Task: estimate the HISS result for Ti2PSe2 (R-3m).
Answer: DOS within ~0.2 eV of EF 0.318 states/eV per atom

Q: What does PBEsol give for the (101) surface of ThCr2Si2-type LaCo2P2 (I4/mmm) (10.6 Å film)?
A: The DOS within ~0.2 eV of EF is 0.812 states/eV per atom and the maximum site-projected spin moment is 0.000 μB.

Q: What does r²SCAN give for SrMgPdGe₂ (I4̄m2)?
A: The DOS within ~0.2 eV of EF is 0.311 states/eV per atom.

Task: estimate the r²SCAN result for Ag₃Cu (P4/mmm).
Answer: DOS within ~0.2 eV of EF 0.268 states/eV per atom and mean Fermi speed 10.50 10⁵ m/s

Task: estimate the optB88-vdW result for the (101̄0) LuAgSn surface (P6₃mc) (8.0 Å film).
Answer: DOS within ~0.2 eV of EF 0.571 states/eV per atom

Task: estimate the HISS result for W₄Pt₅Cu (P4/mmm).
Answer: DOS within ~0.2 eV of EF 0.463 states/eV per atom

Q: What does r²SCAN+SOC give for the (11-20) surface of MoRu7 (P-6m2) (6.8 Å film)?
A: The DOS within ~0.2 eV of EF is 1.278 states/eV per atom.

Q: What does SG4 give for the (110) SrNi₄P₂ surface (Cmmm) (14.9 Å film)?
A: The DOS within ~0.2 eV of EF is 0.839 states/eV per atom.

Task: estimate the SOGGA result for the (010) MgPd₃P surface (P2₁/m) (3.9 Å film).
Answer: DOS within ~0.2 eV of EF 0.435 states/eV per atom

Q: What does r²SCAN+SOC give for La3RhSe2 (I4/mmm)?
A: The DOS within ~0.2 eV of EF is 0.711 states/eV per atom.

Q: What does PBEsol give for the (001) Zr₂AuC surface (Cmcm) (4.7 Å film)?
A: The DOS within ~0.2 eV of EF is 0.728 states/eV per atom.

Task: estimate the N12 result for the (100) Sc₃Se₂S surface (Immm) (5.6 Å film).
Answer: DOS within ~0.2 eV of EF 0.581 states/eV per atom

Q: What does HSE06 give for the (101̄0) Ca₂YGa₆ surface (P6/mmm) (6.3 Å film) (remark: doubtful)?
A: The DOS within ~0.2 eV of EF is 0.501 states/eV per atom.

Task: estimate the r²SCAN+SOC result for the (101̄1) Mg₂Rh₃Ge₂ surface (R3̄m) (3.6 Å film).
Answer: DOS within ~0.2 eV of EF 0.668 states/eV per atom

Q: What does r²SCAN+rVV10 give for the (101) Ta₄NiP surface (P4/mcc) (7.6 Å film)?
A: The DOS within ~0.2 eV of EF is 0.828 states/eV per atom.

Task: estimate the r²SCAN result for the (100) BaZrIr surface (P4/nmm) (9.3 Å film).
Answer: DOS within ~0.2 eV of EF 1.110 states/eV per atom

Q: What does HSE06 give for ZrTa₂Ir₂Ga₂ (R3̄m)?
A: The DOS within ~0.2 eV of EF is 0.164 states/eV per atom.

Task: estimate the HISS+SOC result for the (001) surface of Sc2Zr2N3 (C2/m) (10.9 Å film).
Answer: DOS within ~0.2 eV of EF 0.356 states/eV per atom

Q: What does r²SCAN give for the (110) ScAg₂Zn surface (P4mm) (7.0 Å film)?
A: The DOS within ~0.2 eV of EF is 0.635 states/eV per atom.

Task: estimate the rev-vdW-DF2 result for the (112̄0) ScHf₂N₃ surface (P3̄m1) (9.5 Å film).
Answer: DOS within ~0.2 eV of EF 0.479 states/eV per atom

Task: estimate the PBEsol result for the (010) surface of PtNi5Al6 (Cmmm) (6.2 Å film).
Answer: DOS within ~0.2 eV of EF 0.448 states/eV per atom

Q: What does HSE06 give for the (110) Nb₅Mo₄Al surface (P4/mmm) (9.1 Å film)?
A: The DOS within ~0.2 eV of EF is 0.606 states/eV per atom.

Task: estimate the HSEsol result for the (100) ScNiCu surface (Cmcm) (5.9 Å film).
Answer: DOS within ~0.2 eV of EF 0.433 states/eV per atom

Task: estimate the LDA result for W₃Mo₂Ni (Amm2).
Answer: DOS within ~0.2 eV of EF 0.858 states/eV per atom